Formula	Symmetry	Functional	Result
orthorhombic Li2PdCl6	#58	HSE06+D3	calculated band gap 2.72 eV
Np2GeSe	R-3m	DFT-r2SCAN	net moment 0.00 μB per atom